crystal; space group; case; functional; remark; result
orthorhombic Ag2ClF2; Fddd; Te substituting for Cl, substitution level 1/6; LDA; doubtful: it includes the strain energy of another functional's geometry; energy of substitution 0.90 eV
monoclinic Cs3Bi3S3TeSe2; Cm; -; r2SCAN+rVV10; doubtful: it includes the strain energy of another functional's geometry; alloy formation enthalpy from the R3m parent compounds CsBiSTe and CsBiSSe 8.271 meV/atom
orthorhombic Ag2SnTe3; Fdd2; (010)-oriented surface, 20.3 Å thick film; r2SCAN; doubtful: it includes the strain energy of another functional's geometry; specific surface energy 0.30 J/m2
hexagonal diamond Si; P6_3/mmc; substitutional S, substitution level 1/36; PBEsol; -; calculated energy gap between occupied and unoccupied states 0.000 eV
monoclinic Sn5Ge9; Cm; neutral Sn monovacancy (site 2 of 5), supercell of 42 atoms, under germanium-rich conditions; SevenNet-0 (machine-learned potential); -; formation energy 1.12 eV
BaCa2Mg; P4/mmm; In substituting for Mg, 1 in 8; r2SCAN; -; "a 3.973 Å; c 10.64 Å; mean distance between the dopant and its 8 nearest neighbours 3.367 Å; change in average atomic volume -0.923 %"
rocksalt InAs; Fm-3m; Re substituting for In, substitution level 1/16; PBEsol; doubtful; near-Fermi-level density of states (DOS, window half-width ≈ 0.4 eV) 0.457 states/eV per atom
trigonal Sc3Ir2Ga3; P31m; La substituting for Sc, substitution level 1/9; PET-OMAD-S (machine-learned potential); -; energy of substitution 0.41 eV
orthorhombic Ba2PdO3; Immm; (001)-oriented surface, 13.2 Å thick film; r2SCAN; -; E_vac − E_CBM 2.00 eV
cubic Cs2TlRuF6; Fm-3m; (110)-oriented surface, 6.5 Å thick film; PET-OMat-S (machine-learned potential); -; specific surface energy 0.16 J/m2
monoclinic Ca2LaSbO6; P2_1/c; (001)-oriented surface, 4.1 Å thick film; HSE06; -; calculated band gap Eg 2.93 eV
tetragonal Cs3ReO4; I-42m; (100)-oriented surface, 6.7 Å thick film; PBEsol; -; ionization energy 2.69 eV
tetragonal Nb8Pd; I4/mmm; -; r2SCAN; -; "a 9.733 Å; c 3.356 Å"
triclinic NbCrPt14; P-1; -; MACE-MPA-0 (machine-learned potential); -; "polycrystalline shear modulus in the Voigt-Reuss-Hill approximation 74.29 GPa; E_VRH 202.7 GPa; ω_max(Γ) of the simulation cell 178.1 cm-1; alloy formation enthalpy from the C2/m parent compounds NbPt7 and CrPt7 1.197 meV/atom; isotropic Poisson ratio (VRH) 0.364; longitudinal acoustic velocity (polycrystalline average) 4.264 km s⁻¹"
orthorhombic Sc3Rh; Pnma; -; r2SCAN; -; near-Fermi-level density of states (DOS, window half-width ≈ 0.4 eV) 0.938 states/eV per atom
CaY2ZrP4; P2/m; Sc substituting for Zr, 1 in 4; vdW-DF2; doubtful: it includes the strain energy of another functional's geometry; energy of substitution -0.05 eV